DFT results

Ir (fcc) GB Σ9 (111)/(1̄1̄5) (asymmetric tilt about [11̄0])
functional: r2SCAN meta-GGA
nearest-neighbor Ir-Ir distance (shortest): 2.53 Å